Compound	System	Functional	Energy relative to the unstrained structure [meV per atom]	Average in-plane stress σ_2D (+ tensile, − compressive) [N/m]
MgCl2	2D slab, +1% equibiaxial in-plane strain	r²SCAN	0.910	0.522